## MgCo (space group No. 227), neutral missing magnesium atom (V(Mg)), cell size N_atoms = 24
TM results
remark: doubtful
total spin magnetic moment of the cell: 17.85 Bohr magnetons